First-principles data

compound; system; theory; remark; result
the aqueous cleavage of the Si-Si bond of SiH(OSiH3)(SiH3)-SiH3 (a cluster model of silicon's native oxide) by F⁻; 3 further explicit waters, etchant at 1 mol/L, an alternative to the lowest path found, associative path; ωB97M-V/C-PCM//B3LYP-D4; "this method missed its lab check; rough, as a constrained structure stands in for a saddle"; Gibbs energy barrier at 25 °C (largest rise from the reactants or any minimum reached first) 60.9 kJ/mol
nitrided SiO₂ film on the Si(001) substrate; "N atom (bonded to 3 Si at 1.73 to 1.76 Å; 3.7 Å from the defect's centre; 0.3 Å into the amorphous SiO2 from the interface) at a regular Si-Si bond with added 2 F (charge 0; 1.3 Å into the Si from the interface) in a stack"; HSE06 ΔSCF; "atoms' shifts narrowly missed their lab check; one small model of the interface"; core-level N 1s binding-energy shift (relative to the same atom without the defect) 0.16 eV